{"formula": "w-aluminum nitride", "case": "point defect Os_Al, charge +2, spin 1/2, about Cs symmetry, nucleus: Os with 4 N at 1.87 to 2.01 Å, part of the defect and with the most spin", "xc": "PBEsol on HSE06 geometries", "remark": "transition-metal guests' couplings missed their lab check; the orbital term is left out, and may be large; the isotropic part lacks core polarization", "dipolar hyperfine coupling constant T of ¹⁸⁹Os (A∥ = A_iso + 2T) [MHz]": -69.5}
{"formula": "α-alumina", "sg": "R-3c", "case": "point defect Os_Al, charge +3, spin 1, about C1 symmetry, nucleus: Os with 6 O at 1.83 to 1.96 Å, part of the defect and with the most spin", "xc": "r2SCAN on HSE06 geometries", "remark": "transition-metal guests' couplings missed their lab check; the orbital term is left out, and may be large; the isotropic part lacks core polarization; in a test radical the isotropic part was over 25% off the all-electron value", "dipolar hyperfine coupling constant T of ¹⁸⁹Os (A∥ = A_iso + 2T) [MHz]": 31.6}
{"formula": "monoclinic hafnium oxide", "case": "point defect Os_Hf, charge +3, spin 1/2, about C1 symmetry, nucleus: Os with 7 O at 1.83 to 2.16 Å, part of the defect and with the most spin", "xc": "DD-PBE0 on HSE06 geometries", "remark": "transition-metal guests' couplings missed their lab check; the orbital term is left out, and may be large; the isotropic part lacks core polarization", "dipolar hyperfine coupling constant T of ¹⁸⁹Os (A∥ = A_iso + 2T) [MHz]": 79.4}